[r2SCAN+U] F5FePb [C2/c]: electron mass (along b) = 13 m_e
[r2SCAN] V2W [Fd-3m]: bulk modulus = 249 GPa
[r2SCAN+rVV10] BrKO2S [Pmmn]: field gradient Vzz (O) = -9.38 ×10²¹ V/m², field gradient's asymmetry (O) = 0.66, quadrupole coupling size (O) = 5.81 MHz, highest NQR line (O) = 1.63 MHz
[r2SCAN] GaNa3O6Rh2 [C2/m]: hole mass (at 2° from a) = 4.3 m_e, hole mass (along b) = 4.6 m_e, hole mass (at 2° from the normal to the ab plane) = 31 m_e
[r2SCAN] Co6IrPt [P-6m2] (remark: metallic, and in good metals electrons carry most of the heat): bulk over shear modulus = 2.64, longitudinal sound speed = 5.28 km/s, transverse sound speed = 2.65 km/s, mean sound speed = 2.97 km/s, Debye temperature = 388 K, minimum lattice thermal conductivity = 1.1 W/(m K)
[r2SCAN] Mg2MoB6 [P6/mmm]: net magnetic moment = 0.0 μB per atom
[r2SCAN] GdSn6V6 [P6/mmm]: sizes of spin moments (with spin-orbit coupling, Gd) = 7.14 μB, net spin moment (with spin-orbit coupling) = 4.96 μB per formula unit
[r2SCAN] Ba4O10Tc3 [I4/mmm]: volume = 14 Å³ per atom